HSE06 gives Cu$_{2}$B$_{2}$S$_{3}$Se (C2) (42% unlike-species pairs, C2 ordering) a calculated band gap of 2.66 eV.
MS2 gives NbTaSe (P4mm) a calculated band gap of 0.00 eV.
PBEsol+D3(BJ) gives Al$_{2}$Ga$_{3}$N$_{2}$Sb$_{3}$ (Cm) a calculated band gap of 0.00 eV.
rMS-RPBEl gives WTe$_{3}$Se$_{8}$ (R$\bar{3}$m) a calculated band gap of 0.00 eV.